Simulation summary

PBEsol run on Ba2ZrTiO6 (space group Fm-3m), +0.5% biaxial strain in the (001) plane finished: static relative permittivity = 130.5
PBE+D3(BJ) run on Ge2CO2 (space group I-4m2, tetragonal), -2.4% biaxial strain in the (001) plane finished: static relative permittivity = 8.6
PBEsol run on Sc5InN6 (space group P-3m1) (remark: doubtful) finished: static relative permittivity = 50.6
PBE run on alpha-LiAlO2 (space group R-3m) finished: static relative permittivity = 12.7
PBEsol run on CsCl-type RbCl, +1% biaxial strain in the (110) plane, other dimensions held finished: static relative permittivity = 8.3; vs measured: unstrained RbCl (Fm-3m): static permittivity = 4.91 (298 K, at 5 kHz)
PBEsol run on Sr2NCl (space group R-3m, rhombohedral), +1% biaxial strain in the (0001) plane finished: static relative permittivity = 15.7
PBEsol run on Bi2ScAlO6 (space group P-6m2) finished: static relative permittivity = 37.8
PBE run on AlGaIn2O6 (space group P-6m2, hexagonal), +1% biaxial strain in the (0001) plane finished: static relative permittivity = 12.3